Simulation summary

Formula, Symmetry, Case, Functional, Remark, Result
GaSb, "F-43m, No. 216", "strained along the (100) plane normal, no lateral cell relaxation", DFT (r2SCAN), -, "σ_true (tension, ε = 1.2%) 1.01 GPa; σ_true (tension, ε = 3%) 2.46 GPa; σ_true (tension, ε = 6%) 4.70 GPa; σ_true (tension, ε = 9%) 6.73 GPa; σ_true (tension, ε = 12%) 8.49 GPa; σ_true (tension, ε = 15%) 9.97 GPa"
reaction Hf(NH2)Cp2Cl2* → HfCp2Cl2* + NH2* on Hf/N-terminated HfN(100), -, -, harmonic transition-state theory on RPBE//rev-vdW-DF2, -, "log10(k_rev/s⁻¹) at 300 °C, per site at unit coverages 4.1"
"In-Ga-Zn oxide (amorphous, 2:1:1 metal atomic ratio)", -, "O atom (bonded to 3 In; to 4 In without the defect; 1.91 Å from the defect) at interstitial H (charge -1; as a hydroxyl; nearest metals In at 2.4 Å, Ga at 2.5 Å, In at 2.8 Å, In at 2.8 Å and In at 3.2 Å)", DFT (r2SCAN), "such values missed their lab check; a learned potential made the glass; it may ionize in a larger cell; metals trap two of the electrons, and in HSE06 such forms are almost never as stable as charge +1; includes a lasting rearrangement of the glass", ¹⁷O quadrupole coupling C_Q (eQV_zz/h) 2.18 MHz; electric field gradient asymmetry parameter 0.16
diffusion of the pair of substitutional Ti and a vacancy on Rh sites along the Σ5 (310)[001] symmetric tilt grain boundary in CsCl-type RhAl, -, -, RPBE, not checked against measurements, migration barrier along [001] 1.32 eV
zero-bias MIM junction of FE ZrO2(111) (Pca2_1) with Ru(0001) on both sides, -, "6 cation planes thick, hcp Ru strained to fit the film, abrupt single-domain model, polarization counted from cubic fluorite, with 1/2 O removed and 1/2 N added for each outermost cation at its top interface, polarized toward the top interface", r²SCAN+rVV10, not checked against measurements, top-interface n-type SBH change from its stoichiometric value -0.42 eV
monoclinic HfO2, P21/c, "C on O's site next to Sc on Hf's site, charge 0, spin 1/2, on the O site with 3 Hf at a mean 2.08 Å, about C1 symmetry, nucleus: O with 1 C at 1.39 Å, 1 Sc at 2.11 Å and 2 Hf at 2.23 to 2.73 Å, 1.39 Å from the atom with the most spin", r²SCAN on HSE06 geometries, in a test radical the isotropic part was over 25% off the all-electron value, ¹⁷O isotropic hyperfine coupling constant -24.2 MHz; ¹⁷O anisotropic hfi parameter (A∥ − a)/2 -17.4 MHz
the reaction C2H6* → C2H5* + H* on Si/Ti-terminated C54-TiSi2(131) (axes a < b < c), -, -, r²SCAN+rVV10//rev-vdW-DF2, not checked against measurements, reaction energy at infinite separation of the adsorbed species 0.26 eV
clean 2×1-reconstructed Si(001) surface, -, "band of the symmetric Si-Cl stretch of Cl bonded to Si (mixed with the Ge-Si stretch of Si bonded to three Cl and Ge; the higher in wavenumber of 2 such; one mode per cell) at the reacting site after the step SiHCl3(g) → SiCl3* + H* (at the two atoms of one dimer (bare Si and bare Ge)), supercell cross-section 2.4 nm²", r²SCAN+rVV10, the product may have lower forms, harmonic frequency 511 cm^-1; harmonic band position after H → D exchange 511 cm^-1
gas-phase conversion of Hf(NH2)3F to Hf(NH2)4 via protonolysis by NH3 with release of HF, -, -, collision-limit rate theory on ωB97M-V//ωB97X-D3(BJ), "this method missed its lab check on rates; no saddle was found, and the real rate may be far lower", upper-bound log₁₀[k_∞(100 °C)/(cm³ molec⁻¹ s⁻¹)] -26.5; upper-bound log₁₀[k_∞(200 °C)/(cm³ molec⁻¹ s⁻¹)] -22.8; upper-bound log₁₀[k_∞(300 °C)/(cm³ molec⁻¹ s⁻¹)] -20.3; upper-bound log₁₀[k_∞(400 °C)/(cm³ molec⁻¹ s⁻¹)] -18.6
Al2O3/4H-SiC(0001), -, Al atom (bonded to 5 O at 1.88 to 2.05 Å; 4.1 Å from the defect's centre; 2.1 Å into the amorphous Al2O3 from the interface at the Si face (0001) of 4H-SiC) at interstitial H (charge +1; 4.0 Å into the amorphous Al2O3 from the interface at the Si face (0001) of 4H-SiC) in a stack, hybrid DFT (HSE06), one small model of the interface, ground-state IAO charge of Al 1.34 e
"In-Ga-Zn oxide (amorphous, 2:1:3 metal atomic ratio)", -, "O atom (bonded to 3 In and 1 Zn; 3.86 Å from the defect) at an O vacancy (charge 0; the missing O was bonded to 2 In and 2 Zn; nearest metals In at 1.3 Å, Zn at 2.1 Å, In at 2.4 Å, Zn at 3.1 Å and Zn at 3.1 Å)", DFT (r2SCAN), such values missed their lab check; a learned potential made the glass, ¹⁷O quadrupole coupling C_Q (eQV_zz/h) 3.49 MHz; electric field gradient asymmetry parameter 0.69
SiHI2* → SiHI* + I* on Si-terminated TiSi(210) (b < c < a), -, -, harmonic transition-state theory on optB88-vdW//rev-vdW-DF2, "the same calculation in rev-vdW-DF2 missed its lab check on barriers; a bond is so stretched that an adsorbate may be little more than its pieces; no saddle, as the path falls straight to the products", "log10(k_1/s⁻¹), forward step, T = 200 °C 11.8"
oxidative addition Mo(CH2CHCHCH2)2(g) + H2O(g) → MoH(CH2CHCHCH2)2(OH)(g), -, -, ωB97X-D3(BJ), -, "ΔS‡(298 K, 1 bar) from separated reactants on the triplet surface -155.4 J/(mol K); ΔZPE‡ relative to separated reactants (triplet path) -3.3 kJ mol⁻¹"
gas-phase ligand exchange MoH2(EtCp)2 + SiH2Cl2 → MoH(EtCp)2Cl + SiH3Cl, -, -, ωB97M-V//ωB97X-D3(BJ), not checked against measurements, enthalpy change from reactants to products at 298 K 28.5 kJ mol⁻¹; Gibbs free energy change for the reaction at 100 °C and 1 bar 32.1 kJ mol⁻¹; Gibbs free energy change for the reaction at 200 °C and 1 bar 33.2 kJ mol⁻¹; Gibbs free energy change for the reaction at 300 °C and 1 bar 34.4 kJ mol⁻¹; Gibbs free energy change for the reaction at 400 °C and 1 bar 35.6 kJ mol⁻¹
Ce-doped antipolar orthorhombic Pbca Hf0.5Zr0.5O2 with 12.5% of the cation sites occupied by Ce, -, "epitaxially strained to the (111) plane of the polar phase at +2% biaxial strain, in its own lowest-energy orientation, single Hf14Zr14Ce4O64 SQS", r²SCAN+rVV10, not checked against measurements, computed band-gap energy (counting any defect levels) 2.26 eV
ZrC, "Fm-3m, No. 225", "interstitial oxygen, most stable configuration, O on the site of a displaced C atom, 6 Zr and 1 C neighboring O, host C left off lattice positions, relative to O2 gas", DFT (r2SCAN), not checked against measurements, E_sol (no ZPE) -1.34 eV; ZPE-corrected solution energy -1.33 eV